We ran HSE06 on Si on Hf's site near the interface of monoclinic HfO2(001) on amorphous SiO2 (3.9 Å into the monoclinic HfO2 from interface 1, at a site bonded to 7 O) (remark: one site in one model; a metastable level; this method missed its lab check) and found that its vertical -1→-2 transition level above the VBM of monoclinic HfO2 is 6.09 eV, its E_relax after vertical transition (-1 → -2) is 1.23 eV, its vertical -2→-1 transition level above the VBM of monoclinic HfO2 is 3.26 eV, its E_relax after vertical transition (-2 → -1) is 1.60 eV and its ΔQ (-1/-2) is 4.7 amu^½ Å.